Calculated properties

formula & space group & method & result \\
\hline
LiClF$_{2}$ & R$\bar{3}$m, no. 166 & r2SCAN+rVV10 & ΔH$_{f}$ -1.77 eV atom⁻¹ \\
NaSi$_{2}$P$_{5}$ & Cm, no. 8 & r2SCAN+rVV10 & ΔH$_{f}$ -0.22 eV atom⁻¹ \\
Re$_{2}$N & P6$_{3}$/mmc, no. 194 & DFT (r2SCAN) & electrical resistivity at 300 K 22.0 micro-ohm cm \\
trisodium vanadate & Pmn2$_{1}$, no. 31 & r2SCAN, for one domain at 0 K & absolute c-axis piezoelectric strain coefficient d$_{33}$ 22.1 pC/N \\
Hg$_{2}$SbF$_{7}$ & P2/m, no. 10 & r2SCAN+D4 & mass density 6.16 g cm⁻³; decomposition energy (negative if stable) 8 meV atom⁻¹ \\
SnCN$_{2}$ & Pna2$_{1}$, no. 33 & DFT (r2SCAN) & mass density 3.84 g cm⁻³; cohesive energy 4.99 eV atom⁻¹ \\
ordered In$_{2}$Te$_{0.5}$Se$_{2.5}$ & Pm, no. 6 & r2SCAN+rVV10 & conduction-band density of states effective mass 0.128 m₀; electron effective mass in the lightest direction 0.129 m₀; m*$_{e}$ along the heaviest axis 0.143 m₀; splitting between the lowest and next conduction bands at the conduction band minimum 0.57 eV; density of states effective mass of holes m$_{dh}$ 6.06 m₀; smallest principal effective mass of holes 1.002 m₀ \\
Sr$_{6}$CaH$_{12}$Br$_{2}$ & P$\bar{6}$, no. 174 & r2SCAN, for one domain at 0 K & absolute c-axis piezoelectric strain coefficient d$_{33}$ 0.0 pC/N \\
BaCdOS & P6$_{3}$mc, no. 186 & DFT (r2SCAN) & ΔH$_{f}$ -1.90 eV atom⁻¹ \\
Ti2WC2N & P63/mmc & DFT (r2SCAN) & mass density 8.86 g cm⁻³; decomposition energy (negative if stable) 37 meV atom⁻¹; cohesive energy 7.25 eV atom⁻¹; electronic density of states at the Fermi level N(E$_{F}$) 0.50 per eV per atom \\
SrCu$_{2}$O$_{3}$ & Pmmm, no. 47 & DFT (r2SCAN) & ΔH$_{f}$ -1.52 eV atom⁻¹ \\
RbBS$_{4}$ & C2/c, no. 15 & r2SCAN+rVV10 & total magnetic moment per atom 0.00 μB/atom \\
Zn$_{2}$SnGeO$_{6}$ & R3, no. 146 & r2SCAN, averaged at 300 K & average effective mass of holes 3.35 m₀ \\
lanthanum oxyselenide & I4/mmm, no. 139 & DFT (r2SCAN) & ΔH$_{f}$ -3.39 eV atom⁻¹ \\
GdAg2In & Fm-3m & DFT (r2SCAN) & maximum local moment m$_{max}$ 7.13 Bohr magnetons; magnetisation μ$_{0M}$ 0.00 T; magnitude of the spin polarisation of the Fermi-level density of states 0.0 %; energy advantage of parallel spin alignment over the best alternative arrangement -14 meV per magnetic atom \\
ZnBe(SeCN)4 & P-4 & DFT (r2SCAN) & total magnetic moment per atom 0.00 μB/atom \\